- molybdenum monocarbide (space group P6̄m2, hexagonal), vacancy-mediated Al diffusion, on the Mo sublattice, in a pair with one Mo vacancy: r2SCAN meta-GGA (remark: this method missed its lab check) Q at fixed vacancy concentration 2.05 eV
- melt-quenched amorphous InGaZnO₄ (quench rate 270 K/ps), O atom (bonded to 1 In, 1 Ga and 1 Zn at 1.80 to 2.13 Å), no defects, quench #2: HSE06 on r²SCAN geometries (remark: such values missed their lab check; a learned potential made the glass) ¹⁷O QCC (C_Q) 5.68 MHz
- polar Pca2₁ HfO₂ with cation-site fractions of 12.5% In and 12.5% Ta, at zero stress, single quasirandom Hf₂₄In₄Ta₄O₆₄ supercell without domain walls, tensor axes: 1 long axis, 3 along P (P = 0 in fluorite): DFT (PBEsol) (remark: not checked against measurements) stress-form piezoelectric constant (e33) -1.49 C m⁻², stress-form piezoelectric constant (e31) -2.18 C m⁻², stress-form piezoelectric constant (e32) -1.46 C m⁻², stress-form piezoelectric constant (e15) -0.32 C m⁻², stress-form piezoelectric constant (e24) 0.64 C m⁻²
- M-phase (P21/c) ZrO₂ (001) film with 6 layers of metal ions and vacuum on both sides, surface loading of 1 NH₃ for every 27 Å² of each face: r²SCAN on r²SCAN+rVV10 geometries (remark: not checked against measurements; sensitive to the arrangement of H) absolute vacuum-level difference between the two surfaces 0.00 eV
- hydroxyl-covered wurtzite-type ZnO(0001) bearing 5.6 bridge-bonded OH groups per square nanometer, surface Zn atom (bonded to 4 O; 1.2 Å below the adsorbate-free surface's top heavy atom; one of 3 alike) beside the adsorbed product of the step O-H* + InMe3 → O-InMe2* + CH4, adsorbate coverage of 0.92 per nm²: r²SCAN+rVV10 (remark: the slab has an unscreened polarization field; the product may have lower forms) distance from Zn to its nearest bonded O neighbour 1.96 Å, largest bond length d(Zn–O) 2.06 Å
- decomposition of *CHC to *CH and *C over γ-TiAl(110) with Al termination: RPBE//rev-vdW-DF2 (remark: not checked against measurements) ΔrE for separately adsorbed species -0.04 eV
- the reaction CH3C(CH2)CHC(CH2)(CH3)O* → CH3C(CH)CH2* + CH3C(CH2)O* on Ru(10-15): RPBE//rev-vdW-DF2 ETS − EIS, with the adsorbed reactant as initial state 0.75 eV
- N/Ti-terminated TiN(100) with adsorbed Ti(HF)NF: r²SCAN+rVV10//rev-vdW-DF2 (remark: the same calculation in rev-vdW-DF2 missed its lab check; some starts fell apart, so it may be short-lived) formation energy relative to Ti(s), HF(g), NH₃(g) and H₂(g) -2.65 eV